According to r2SCAN, SrHgAs2O7 in P-1 has a shear modulus of 26.4 GPa, a Young's modulus of 70.6 GPa, a Poisson ratio of 0.33, a density of 5.89 g/cm³, a hydrostatic bulk modulus of 69.3 GPa and a universal anisotropy index of 0.71.

According to r2SCAN, ThAu2Si2 in I4/mmm has a shear modulus of 51.5 GPa, a Young's modulus of 137 GPa, a Poisson ratio of 0.33, a density of 11.8 g/cm³, a hydrostatic bulk modulus of 135 GPa and a universal anisotropy index of 0.71.

At the r2SCAN level, alpha-Ga4GeO8 in C2/m shows a shear modulus of 82.5 GPa, a Young's modulus of 214 GPa, a Poisson ratio of 0.30, a density of 5.65 g/cm³, a hydrostatic bulk modulus of 166 GPa and a universal anisotropy index of 0.65.

According to r2SCAN, Fe2Pd6Al in Fmmm has a shear modulus of 42.7 GPa, a Young's modulus of 118 GPa, a Poisson ratio of 0.38, a density of 10 g/cm³, a hydrostatic bulk modulus of 171 GPa and a universal anisotropy index of 5.1.